Simulation summary

Crystal, Space group, Case, Method, Remark, Result
VPSe, "Immm, orthorhombic", +2.25% biaxial strain in the (001) plane, TM, -, N(E) within ~0.2 eV of EF 0.519 states/eV per atom; spin polarisation in the vicinity of the Fermi level 49.13 %; largest single-site spin moment (m_max) 0.785 Bohr magnetons
AlSc2, "P6_3/mmc, hexagonal", -0.5% biaxial strain in the (10-10) plane, r2SCAN, -, N(E) within ~0.2 eV of EF 1.178 states/eV per atom; ΔE vs. the undeformed cell 0.496 meV per atom; mean biaxial stress (tension positive) -0.724 GPa
Cu2HgSnSTe3, Cm, -, r2SCAN, -, N(E) within ~0.2 eV of EF 0.055 states/eV per atom
AgCo4Ir, "P3m1, trigonal", -, optB86b-vdW, -, N(E) within ~0.2 eV of EF 0.854 states/eV per atom; spin polarisation in the vicinity of the Fermi level -32.86 %; largest single-site spin moment (m_max) 1.682 Bohr magnetons
Ni4Au3, "C2/m, monoclinic", on the lattice of Rh3Ni4, LDA, -, N(E) within ~0.2 eV of EF 1.558 states/eV per atom; spin polarisation in the vicinity of the Fermi level -49.70 %; largest single-site spin moment (m_max) 0.277 Bohr magnetons
SnPt2U, "P6_3/mmc, hexagonal", -, PBEsol+SOC, doubtful, N(E) within ~0.2 eV of EF 1.771 states/eV per atom; largest single-site spin moment (m_max) 0.626 Bohr magnetons; maximum absolute site-resolved orbital moment m_orb 0.575 Bohr magnetons
IrCuBr6, "C2/m, monoclinic", on the lattice of CuIrCl6, optPBE-vdW, -, N(E) within ~0.2 eV of EF 0.778 states/eV per atom
Zn2Ir2La, "I4/mmm, tetragonal", +1.8% shear strain between [100] and [001], HSE06, -, N(E) within ~0.2 eV of EF 0.311 states/eV per atom; ΔE vs. the undeformed cell 0.425 meV per atom; tangential stress 0.387 GPa
antiperovskite InLa3N, "Pm-3m, cubic", +1.5% biaxial strain in the (001) plane, PBEsol, -, N(E) within ~0.2 eV of EF 0.527 states/eV per atom; ΔE vs. the undeformed cell 5.421 meV per atom; mean biaxial stress (tension positive) 2.228 GPa
Sn3Fe2Mn, "Cmmm, orthorhombic", -, PBEsol, -, N(E) within ~0.2 eV of EF 0.731 states/eV per atom; spin polarisation in the vicinity of the Fermi level -33.45 %; largest single-site spin moment (m_max) 2.228 Bohr magnetons
GaMo2C, "P-6m2, hexagonal", -, AM05, "doubtful: the average over energy may be far from the value at the Fermi level itself, and can even change the other way", N(E) within ~0.2 eV of EF 0.571 states/eV per atom
InGeP, "P6_3mc, hexagonal", -4.5% biaxial strain in the (11-20) plane, PBEsol, -, N(E) within ~0.2 eV of EF 0.333 states/eV per atom; mean biaxial stress (tension positive) -2.369 GPa
Cr3Si, "Pm-3n, cubic", -, WC, -, N(E) within ~0.2 eV of EF 0.682 states/eV per atom
RuCo4Ir3, "Cm, monoclinic", -, PBEsol, -, N(E) within ~0.2 eV of EF 1.323 states/eV per atom; spin polarisation in the vicinity of the Fermi level 3.38 %; largest single-site spin moment (m_max) 0.818 Bohr magnetons
Pt5CuSi, P4/mmm, on the lattice of Pt5AgSi, PBEsol, -, N(E) within ~0.2 eV of EF 0.816 states/eV per atom; shear modulus (VRH average) 67.10 GPa; Young's modulus (Voigt–Reuss–Hill average) 180.5 GPa; C11 268.1 GPa; C12 175.8 GPa; C13 153.8 GPa
Ru2La3Ge3, "C2/m, monoclinic", -2% biaxial strain in the (010) plane, r²SCAN+D3(BJ), -, N(E) within ~0.2 eV of EF 0.494 states/eV per atom; ΔE vs. the undeformed cell 8.559 meV per atom; mean biaxial stress (tension positive) -3.046 GPa